Simulation summary

## W₃NbS₃Se₅ (Pm), neutral V_Se (site 4 of 5), 24-atom supercell
rev-vdW-DF2 results
remark: doubtful: the average over energy may be far from the value at the Fermi level itself, and can even change the other way
density of states within about 0.4 eV of the Fermi level: 0.204 states/eV per atom

## ordered Hf₁.₅Zr₀.₅Co (Pmc2₁), Au_Co (next to 5 Hf and 2 Zr), 1/8 substitution
HSE results
density of states within about 0.4 eV of the Fermi level: 0.499 states/eV per atom

## Sn4AsTe7 (P-3m1)
GGA-PBEsol results
density of states within about 0.4 eV of the Fermi level: 0.451 states/eV per atom

## Pd₆MnHf (P6₃/mmc)
MGGAC results
density of states within about 0.4 eV of the Fermi level: 0.622 states/eV per atom
spin polarisation near the Fermi level: 1.50 %
largest spin moment on one atom: 4.177 μB